HI adsorbed on Mo(110) precovered with 6.2 I per nm², 1.12 nm² cell by rev-vdW-DF2 => shortest I-Mo distance (adsorbate I, surface Mo) 2.79 Å, internal I-H bond length of the adsorbate 1.76 Å
EtI adsorbed on bare β-Mo2N(001), coverage 0.69 per nm², intact by r²SCAN+rVV10 (remark: the surface is metastable, as it has a lower form; at best metastable, as a reacted form is lower in r2SCAN+rVV10) => shortest adsorbate–surface I–Mo distance 2.87 Å, maximum change in I–C bond length upon adsorption 0.168 Å, largest change in d(C–C) from the free to the adsorbed molecule -0.012 Å, maximum change in C–H bond length upon adsorption 0.008 Å